First-principles data

Calculations on a Ga atom (bonded to 4 O; 2.75 Å from the defect) at an O vacancy (charge +2; the missing O was bonded to 4 Ga; nearest metals Ga at 2.2 Å, Ga at 2.2 Å, Ga at 2.5 Å, Ga at 2.7 Å and Ga at 3.5 Å) in amorphous InGaO_x (In/Ga = 1/5) with HSE06 on r2SCAN geometries (remark: such values missed their lab check; a learned potential made the glass) yield a ⁷¹Ga QCC (C_Q) of 19.0 MHz.